DFT results

Q: What does rev-vdW-DF2 give for Zr_Si in WSi2(112) (tetragonal phase, Si termination, depth 2.5 Å) (remark: metastable, as a structure with a displaced host atom lies lower)?
A: The signed vertical distance of Zr above the clean slab's top atoms is -2.43 Å, the off-centre displacement of the zirconium atom is 0.19 Å, the shortest Zr–Si distance is 2.65 Å, the shortest Zr–W distance is 2.71 Å, the Bader effective charge of Zr is 1.24 e and the largest shift in a host atom's position is 0.61 Å.

Task: estimate the rev-vdW-DF2 result for Zr_Si in ScSi(010) (Sc-terminated, site depth 5.4 Å) (axes c < a < b) (remark: run without spin, though it may be magnetic).
Answer: signed vertical distance of Zr above the clean slab's top atoms -5.11 Å, off-centre displacement of the zirconium atom 0.28 Å, shortest Zr–Si distance 2.64 Å, shortest Zr–Sc distance 2.78 Å, Bader effective charge of Zr -0.18 e and largest shift in a host atom's position 0.30 Å